Q: What does r2SCAN+D4 give for Br_{S} (next to 3 Cu and 1 Si) in Cu2SiS3 (space group Cmc21) (substituted fraction x = 1/18)?
A: The M_tot per cell is 1 μ_B and the maximum spin magnetic moment on a single atom is 0.202 μ_B.